Within WC, ordered TaW₀.₅Mo₀.₅(110) surface [P4/mmm] (9.1 Å film) is found to have a work function Φ of 4.41 eV.
Within HSE, RuIr(11-20) surface [P-6m2] (5.4 Å film) is found to have a work function Φ of 4.74 eV.